DFT results

When S-decorated O vacancy near the interface of amorphous HfO2 on amorphous InGa3Zn2O8 (0.2 Å from interface 1 on the amorphous HfO2 side) is calculated with r²SCAN (remark: one site in one model; the glass itself may hold the carrier; the passivant doesn't stay bonded at the defect; the defect moves or rebonds away from this site; includes a wider rearrangement of the stack; an unsure charge correction; the same calculation in HSE06 missed its lab check), the thermodynamic charge-state transition energy (+6/+4) measured from the valence band top of amorphous InGa3Zn2O8 is 1.57 eV. We ran TASK on interstitial In near the interface of amorphous Al2O3 on amorphous InGa3Zn2O8 (5.7 Å into the amorphous InGa3Zn2O8 from interface 2, bonded to 6 O at charge +3, bonded to 1 In + 3 O at charge +1) (remark: one site in one model; a metastable level in HSE06; the glass itself may hold the carrier; not converged with the cell's size; the same calculation in HSE06 missed its lab check) and found that its thermodynamic charge-state transition energy (+3/+2) measured from the valence band top of amorphous InGa3Zn2O8 is 2.71 eV.